{"formula": "WCu2P2Cl2", "sg": "Fmm2", "xc": "SevenNet-0+D3(BJ) (machine-learned potential)", "ΔEf [eV atom⁻¹]": -0.07}
{"formula": "HfMg2GeO6", "sg": "Cm", "xc": "PBE", "ΔEf [eV atom⁻¹]": -2.50}
{"formula": "MoTaS4", "sg": "C2/m", "case": "2D slab, layer count 1", "xc": "PBE+D3(BJ)", "ΔEf [eV atom⁻¹]": -0.99}
{"formula": "InGaO3", "sg": "R3c", "xc": "PBEsol", "ΔEf [eV atom⁻¹]": -1.79}
{"formula": "Sn4Se5S3", "sg": "Cm", "xc": "PBE", "remark": "doubtful: it includes the strain energy of another functional's geometry", "ΔEf [eV atom⁻¹]": -0.34}
{"formula": "Zr2Hf2CN3", "sg": "R3m", "xc": "MACE-MPA-0 (machine-learned potential)", "ΔEf [eV atom⁻¹]": -1.61}
{"formula": "Ga2SeS", "sg": "P-3m1", "case": "2D slab, layer count 1", "xc": "PBE+D3(BJ)", "ΔEf [eV atom⁻¹]": -0.57}
{"formula": "Sn5SiGe6", "sg": "P3m1", "xc": "optB86b-vdW", "remark": "doubtful: it includes the strain energy of another functional's geometry", "ΔEf [eV atom⁻¹]": 0.06}
{"formula": "thortveitite-type scandium disilicate", "xc": "LDA", "ΔEf [eV atom⁻¹]": -3.50}
{"formula": "AlSc2N3", "sg": "C2/m", "xc": "LDA", "ΔEf [eV atom⁻¹]": -2.22}
{"formula": "Zn3PbBa2O6", "sg": "C2", "xc": "PBE", "ΔEf [eV atom⁻¹]": -1.73}
{"formula": "Mg10CdPb", "sg": "P-62m", "xc": "LDA", "remark": "doubtful: it includes the strain energy of another functional's geometry", "ΔEf [eV atom⁻¹]": -0.05}